Computed values

Formula	Symmetry	Functional	Nearest-neighbour Sc-Sc distance [Å]	Shortest Sc-Zn interatomic distance [Å]	Nearest-neighbour Zn-Zn distance [Å]
B2 ScZn	Pm3̄m, no. 221	rev-vdW-DF2	3.327	2.881	3.327